Computed values

We ran MACE-MPA-0 (machine-learned potential) on Rb4Al5In [Imm2] (remark: doubtful: the cell and its end members may not have kept one structure) and found that its energy relative to the composition-weighted average of Rb2In3 and Rb2Al3 in their I4/mmm forms is 19.48 meV atom⁻¹.